TASK gives Ga5H9 (I4mm) (under 2 GPa) a 50th-percentile optical transition energy of 6.281 eV.